vdW-DF-C09 predicts that the (101) facet of BaMgCu (P4/nmm) (7.8 Å thick) has a vacuum work function of 2.45 eV.

DFT-r2SCAN gives the (100) facet of ordered Sn0.25Si0.75 (Pmmn) (H-terminated 6.0 Å slab) an electron affinity (EA) of 3.23 eV.